Simulation summary

amorphous InGaZnO_x (In/Ga/Zn molar ratio 5/1/6), O atom (bonded to 3 In and 1 Zn; 2.65 Å from the defect) at an O vacancy holding one H (charge -1; as H on metal; the missing O was bonded to 3 In and 1 Ga; nearest metals In at 2.2 Å, In at 2.6 Å, Ga at 2.7 Å, In at 2.8 Å and In at 3.3 Å) by r2SCAN (remark: such values missed their lab check; a learned potential made the glass; it may ionize in a larger cell; metals trap two of the electrons, and in HSE06 such forms are almost never as stable as charge +1) → C_Q (e²qQ/h) of ¹⁷O 1.17 MHz, EFG asymmetry parameter η 0.59
Ruddlesden-Popper Sr4Ti3O10 with 2 Sn for Ti in 2 formula units, lowest arrangement found, stress-free, space group Cmce, the ideal Ruddlesden-Popper cell's axes a ≤ b, single domain at 0 K and fixed strain by r2SCAN+rVV10 with PBEsol's Born charges and ε∞ (remark: this method missed its lab check; the Ruddlesden-Popper cell can't hold tilts that may lower it; functionals give different space groups) → b-axis relative permittivity between −1 and +1 MV/cm 102, induced dielectric polarization P_ind (E ∥ b, 1 MV/cm) 8.92 μC/cm², energy storage density at 1 MV/cm along b 3.73 J/cm³
wurtzite AlN (P63mc), Ga on Al's site next to Y on Al's site, charge +1, spin 1/2, about C1 symmetry, nucleus: N with 3 Al at 1.88 to 1.90 Å and 1 Ga at 1.90 Å, 2.85 Å from the atom with the most spin by HSE06 → isotropic ¹⁴N hfcc 2.88 MHz, dipolar hyperfine coupling T of ¹⁴N (A∥ = A_iso + 2T) 4.21 MHz, C_Q(¹⁴N) 1.42 MHz, EFG asymmetry parameter η 0.07, integrated spin magnetization in the atom's Voronoi volume 0.075 electrons, s-projected spin magnetization within the atom's PAW sphere 0.002 electrons
β-Ga2O3, vacancy on the oxygen sublattice paired with a zirconium substitutional on gallium, Ga site: 6-fold O coordination, mean distance 2.00 Å, O site: 3-fold Ga coordination, mean distance 1.87 Å, net moment 1 μB (q = +2) and 0 μB (q = +1), metastable geometry for q = +2 by HSE06 + one-dimensional multiphonon theory (remark: one charge is never the lowest (negative U); the pair isn't bound at some charges; from an extrapolated curve; other routes probably dominate; such values missed their lab check badly, and real capture can be far faster) → direct multiphonon electron capture cross-section at room temperature, charge state +2 1.5e-15 cm², direct multiphonon electron capture cross-section at 150 K, charge state +2 3e-16 cm², direct multiphonon electron capture cross-section at 450 K, charge state +2 5.2e-15 cm², electron capture coefficient C_n at room temperature by direct multiphonon capture, initial charge state +2 3.3e-08 cm³/s, thermal activation energy of σ_n near 300 K, electron capture at q = +2 0.08 eV
the reaction Ti(CH3)Cl3* → Ti(CH3)Cl2* + Cl* on Si-terminated C54-TiSi2(111) precovered with 17.6 Ti per nm², 1.36 nm² cell by harmonic transition-state theory on r2SCAN+rVV10//rev-vdW-DF2 (remark: the same calculation in rev-vdW-DF2 missed its lab check on clean surfaces' barriers; the program warned about an electronic state; may be too fast, as any rise to the separated fragments isn't counted) → log10 of the probability of reaction per surface impingement from the gas at 300 °C 0.0
the reaction SiBrI2* → SiI2* + Br* on Si-terminated HfSi(210) (axes b < c < a) by rev-vdW-DF2 (remark: the saddle is mainly another motion than the bond's breaking; further bonds break past the saddle) → Br-Si bond length in the transition state (breaking bond) 2.35 Å, imaginary frequency of the transition state (magnitude, rigid slab) 29 cm-1, net Bader charge of the adsorbate at the transition state -0.80 e, change in forward activation energy on including zero-point energy -0.01 eV
initially adsorbate-free Cu(110) slab with S added at an areal density of 11.2 nm⁻², recoil ejection of S from the surface, T = 0 K, cell area A = 0.72 nm², E_recoil = 6.542 eV, outward and ⊥ surface, outermost S bound to 4 substrate Cu atoms, single trajectory by r2SCAN molecular dynamics → instantaneous E_k of S in the surface-normal direction at 8.63 fs 5.74 eV, instantaneous E_k of S in the surface-normal direction at 18.4 fs 4.14 eV, instantaneous E_k of S in the surface-normal direction at 28.12 fs 2.85 eV, instantaneous E_k of S in the surface-normal direction at 42.51 fs 1.79 eV, instantaneous E_k of S in the surface-normal direction at 60.71 fs 1.12 eV, instantaneous E_k of S in the surface-normal direction at 79.16 fs 0.82 eV
interstitial H in amorphous In-Hf oxide (In:Hf = 5:1), mean over samples by DD-PBE0 (remark: a learned potential made the glass; the activation energy is too high, to judge by measurements on In-Ga-Zn oxides) → E_m (long-range, from the deepest site), q = +1 1.35 eV
C2H2 adsorbed on Al/Cu-terminated θ-CuAl2(101) by detailed balance with unit sticking on RPBE//rev-vdW-DF2 (remark: the same calculation in rev-vdW-DF2 missed its lab check on binding energies) → log10 k_des(200 °C) in s⁻¹ 2.2, log10 k_des(300 °C) in s⁻¹ 4.7, log10 k_des(400 °C) in s⁻¹ 6.5
Ni2Si (Pnma), iridium substitutional on nickel, most stable of the symmetry-inequivalent sites by r2SCAN → net Bader charge of iridium -1.27 e, local magnetic moment on Ir 0 Bohr magnetons, relaxation volume ΔV_rel 5.1 Å3, shortest iridium-silicon distance 2.38 Å, shortest iridium-nickel distance 2.61 Å
C atom in an interstitial position near the boundary between nitrided SiO2 and 4H-SiC polar faces, 0.6 Å into the amorphous SiO2 from interface 2, the C face, (000-1), of 4H-SiC against nitrided SiO2, bonded to 1 C + 1 O at charge +2, bonded to 1 C + 1 O + 1 Si at charge -2 by HISS (remark: one site in one model; includes a wider rearrangement of the stack; the defect moves or rebonds away from this site; the same calculation in HSE06 missed its lab check) → (0/-1) charge transition level above the VBM of 4H-SiC 3.50 eV
clean β-Si3N4(0001) slab, C atom (in C3H7O; bonded to H, O and 2 C) of reacted AlMe2(OiPr) (split into Al (on N), 2 × CH3 (on Si) and C3H7O (on Si)), adsorbate coverage of 0.67 per nm² by r2SCAN on r2SCAN+rVV10 geometries (remark: the surface is metastable, as it has a lower form; other products may be lower) → Q_Bader of C (ground state) 0.59 e, Bader atomic charge q(C) in the core-hole final state, hole charge counted -0.52 e, increase in the adsorbate's Bader electron population with the core hole (an overestimate of the charge transfer) 0.15
otherwise clean InN(10-10), reaction C2H5* + H* → C2H6(g) (recombinative desorption) at two top atoms that face each other across a trough (In-C2H5 and N-H), 1.61 nm² cell by r2SCAN+rVV10 → transition-state Bader charge of the reacting In atom 1.53 e, transition-state Bader charge of the reacting N atom -1.45 e, transition-state Bader charge of the reacting H atom 0.36 e, transition-state Bader charge of the reacting C atom -0.37 e
MgO (Fm-3m), sodium substitutional on magnesium paired with a lithium substitutional on magnesium, charge 0, spin 1, about C2v symmetry, nucleus: O with 6 Mg at 2.10 to 2.17 Å, 2.73 Å from the atom with the most spin, mean of 2 alike by r2SCAN on HSE06 geometries (remark: HSE06, which gave the structure, may spread the hole too far; in a test radical the isotropic part was over 25% off the all-electron value) → isotropic part of the ¹⁷O hyperfine tensor -9.21 MHz, anisotropic ¹⁷O hyperfine coupling constant b (A∥ = a + 2b) -10.4 MHz
hydroxylated wurtzite ZnO(0001), with 5.6 bridging OH per nm², ordered monolayer of the silanetriol C10H7F17O3Si (O-H* + R-Si(OH)3 → O-Si(OH)2R* + H2O, R = 1H,1H,2H,2H-perfluorodecyl), molecules packed at 2.22 per nm², 2 to a cell by BEEF-vdW on rev-vdW-DF2 geometries (remark: this kind of calculation missed its lab check; the polar slab has an unscreened field; such changes were mostly too negative; the silanes aren't cross-linked; protons moved, so the layer isn't quite the equation's product; includes a rearrangement of the surface) → work function change upon coating (vacuum level shift, no band bending) 2.51 eV
ferroelectric TaLiO3, erbium substitutional on lithium by r2SCAN with HSE06 band edges (remark: a further charge may be stable) → most positive stable charge state 2 e, lowest stable charge state 1 e
an As dangling bond (backed by three Ga) with added F near the interface of HfO2 on GaAs(110), 1.1 Å into the GaAs from interface 2, the lower (110) face of GaAs against HfO2 by TASK (remark: one site in one model; shallow levels aren't counted; a lower structure may be missing; the passivant doesn't stay bonded at the defect; the defect moves or rebonds away from this site; its depth differs with its charge) → stable charge state at the VBM of GaAs -1 e, stable charge state at the CBM of GaAs -2 e
amorphous Ga-Zn oxide (Ga:Zn = 2:1), Zn atom (bonded to 4 O at 1.91 to 2.09 Å) (the lower in coupling of 2 such), defect-free, quenched sample 3 by LAK on r2SCAN geometries (remark: such values missed their lab check; a learned potential made the glass) → ⁶⁷Zn NQCC (C_Q) -25.0 MHz
ALD surface step BH3* + I* → BH2* + HI* on Mo(321) with 6.3 nm⁻² of preadsorbed I, cell cross-section 1.11 nm^2 by harmonic transition-state theory on rev-vdW-DF2 (remark: this method missed its lab check on clean surfaces' barriers; the barrier may be too high, as the path starts above the reactants' lowest state; the layer rearranges into a higher form than its reference, and a lower one may exist) → log10 k_fwd (s⁻¹ per site, unit coverages) at 200 °C -8.7, log10 k_fwd (s⁻¹ per site, unit coverages) at 300 °C -4.8, log10 k_fwd (s⁻¹ per site, unit coverages) at 400 °C -2.1
bare Ta(110) surface, O atom (in C5H12AlO; bonded to C and Al, and to 2 Ta of the surface) of reacted AlMe2(OiPr) (split into C5H12AlO (on Ta) and H (on Ta)), adsorbate coverage of 0.81 per nm² by r2SCAN+rVV10 (remark: other products may be lower) → oxygen–carbon bond length 1.48 Å, oxygen–aluminum bond length 1.90 Å, minimum O–Ta bond distance to the substrate 2.24 Å, maximum bond length r_max(O–Ta_surf) 2.44 Å, height z (z = 0 at the top heavy atom of the adsorbate-free surface) 1.9 Å
ligand redistribution Co(CH2CHCH2)(CO)3(g) + BCl3(g) → CoCl(CO)3(g) + BCl2CH2CHCH2(g) by ωB97X-D3(BJ) → Co–Cl internuclear separation for the new bond in the first-listed product 2.15 Å, Co–Cl Mayer bond order in the first product (new bond) 0.94, Hirshfeld atomic charge of cobalt in product 1 0.06 e, length of the newly formed B–C bond in the second product 1.57 Å, B–C Mayer bond order in the second product (new bond) 1.14, net charge on B in the second product from Hirshfeld population analysis 0.18 e
tetragonal SrTiO3 (I4/mcm), Ru on Ti's site, charge +2, spin 1, about C1 symmetry, nucleus: O with 1 Ru at 1.88 Å, 1 Ti at 2.12 Å and 2 Sr at 2.70 to 2.73 Å, 1.88 Å from the atom with the most spin by r2SCAN on HSE06 geometries (remark: some of the distortion may be the host's own) → ¹⁷O quadrupole coupling constant -2.93 MHz, integrated spin magnetization in the atom's Voronoi volume 0.092 electrons
Mo3Si (Pm-3n), B trapped at a vacancy of Mo, B next to 2 Si and 6 Mo, including the vacancy's formation, B taken from α-rhombohedral B, removed Mo referred to the pure element by r2SCAN (remark: not checked against measurements) → energy of solution ΔE_sol (ZPE not included) 2.36 eV
2H-phase WS2 (P63/mmc) with 2.08% C-for-S substitution (dopant concentration 7.7×10²⁰ cm⁻³), layered crystal in bulk form, neutral dopant superlattice, r2SCAN+rVV10 cell parameters of the undoped host, SOC excluded by HSE06 on r2SCAN+rVV10 geometries (remark: not checked against measurements) → conduction-band shift ΔE_c relative to the undoped crystal, aligned at the host cores 0.079 eV, Bloch spectral weight of the CB edge 91 %, CBM weight on C 0.4 %